1. AlCo4Hf (#216): r2SCAN maximum magnetic moment on an individual atom 1.53 μB, magnetic polarization J 0.79 T, magnitude of the spin polarisation of the Fermi-level density of states 62 %, energy advantage of parallel spin alignment over the best alternative arrangement 53 meV per magnetic atom
2. Ta3O8 (Pmma): r2SCAN E_form -2.86 eV atom⁻¹
3. HfY3N4 (#65): r2SCAN B_0 196 GPa
4. La4Mg (I4/mmm), (105) surface: r2SCAN+rVV10 surface energy σ 0.90 J/m²
5. Pb4Y10C3 (#139): r2SCAN magnetic moment 0.00 μB/atom
6. BiCu4Rh3S8O32 (#12): HSE06 theoretical energy gap including spin-orbit interaction 1.73 eV, theoretical density 3.83 g/cc, energy above the lowest-energy combination of other phases 56 meV/atom
7. NdKTe2 (#166): r2SCAN+rVV10 (remark: 4f moments left out) magnetic moment 0.00 μB/atom
8. AgCu7Ga8O16 (P1): HSE06 theoretical VBM–CBM gap 1.54 eV
9. IrSn11Ba4O16 (#1): HSE06 theoretical direct gap E_g^dir 2.23 eV
10. TaTeS (#11): vdW-DF3-opt2 theoretical density 8.27 g/cc, energy above the lowest-energy combination of other phases 57 meV/atom, N(E_F) 0.48 per eV per atom
11. HgLiAsO4 (#62): r2SCAN, averaged at 300 K, over all directions average effective mass of holes 1.69 m_0
12. RuDyCa2O6 (#12): r2SCAN+rVV10 theoretical density 5.70 g/cc, energy above the lowest-energy combination of other phases 38 meV/atom